[r2SCAN] (100) pyrite-type RhSe2 surface, Se-terminated, with Rh beneath: surface relaxation Δz of the outer Se atoms (relative to the slab center, outward positive) = 0.01 Å